* gadolinium telluride Gd4Te7 [P2, no. 3]: r²SCAN+rVV10 shear modulus 31 GPa, Young's modulus 79 GPa